{"formula": "Sn4GeTe5", "sg": "I4", "case": "+1.12% shear deformation between [100] and [001]", "xc": "PET-OMat-S (machine-learned potential)", "remark": "doubtful: the cells may differ in a second way, such as a distortion that only some of them made, so their differences needn't come from the stated change; without LO-TO splitting", "highest optical phonon frequency at Γ [1/cm]": 129}